Simulation summary

With DFT-HSE06, we obtain for tetragonal Ca4In2O (space group I41/amd) a density of states N(E) averaged over approximately E_F ± 0.4 eV of 0.237 states/eV per atom.